Computed values

* fluorinated m-HfO2(-111) at a coverage of 18.3 F atoms nm⁻², N atom (bonded to 2 C and Si) of intact adsorbed SiH3(NiPr2), θ = 0.76 nm⁻²: PBEsol ΔSCF on r2SCAN+rVV10 geometries (remark: not checked against measurements; the surface is metastable, as it has a lower form; a bond of the surface opens) N 1s XPS chemical shift vs. the N atom bonded to 2 C and Si in the free SiH3(NiPr2) molecule 0.20 eV
* wurtzite GaN (P63mc), In on Ga's site next to interstitial Li, charge +1, atom: N with 1 Li at 1.89 Å, 3 Ga at 1.97 to 1.99 Å and 1 In at 2.12 Å, 1.9 Å from the defect: r2SCAN ΔSCF (remark: such values missed their lab check) ΔEB(N 1s) relative to the perfect crystal 0.40 eV, initial-state contribution to the N 1s core-level shift relative to the perfect crystal 0.46 eV, ΔEB(N 1s) due to final-state effects (vs. the pristine host) -0.06 eV
* hydroxylated β-Ga2O3(010) surface with 5.8 terminal and 5.8 bridging OH groups per nm², N atom (in NH2; bonded to 2 H, and to Ga of the surface; accepting an H bond from O) of the adsorbed product of the step OH* + NH3 → NH2* + H2O, θ = 0.73 nm⁻²: PBEsol ΔSCF on r2SCAN+rVV10 geometries (remark: not checked against measurements; the product may have lower forms) N 1s chemical shift referenced to the nitrogen atom bonded to 3 H in the free NH3 molecule -2.37 eV
* β-Si3N4(0001) termination carrying 6.0 NH2 + 6.0 NH per nm², N atom (in a molecule with no bond to the surface; bonded to 2 C and Ta; N-C 1.45 Å, N-Ta 2.04 Å; one of 4 alike) of intact adsorbed Ta(NMe2)5, θ = 0.67 nm⁻²: HSE06 ΔSCF on r2SCAN+rVV10 geometries (remark: not checked against measurements) shift of the N 1s binding energy relative to N bonded to 2 C and Ta in gaseous Ta(NMe2)5, mean over 4 alike atoms -0.83 eV
* AlN, complex of substitutional Ge on the Al site and substitutional Ga on the Al site, charge -1, atom: N with 2 Al at 1.85 to 1.87 Å, 1 Ga at 1.94 Å and 1 Ge at 2.01 Å, 1.9 Å from the defect: r2SCAN ΔSCF (remark: such values missed their lab check) ΔEB(N 1s) relative to the perfect crystal -0.61 eV, initial-state contribution to the N 1s core-level shift relative to the perfect crystal -0.09 eV, ΔEB(N 1s) due to final-state effects (vs. the pristine host) -0.52 eV